Calculated properties

We ran RPBE-D3//r²SCAN+rVV10 on adsorbed Cl2 on CH3-terminated amorphous SiO2, with 4.1 CH3 per nm² bonded to surface Si (coverage 0.69 per nm², intact) (remark: not checked against measurements; one small patch, and a learned potential made the glass; at best metastable, as a reacted form is lower in r2SCAN+rVV10) and found that its adsorption energy (negative if bound) is -0.34 eV.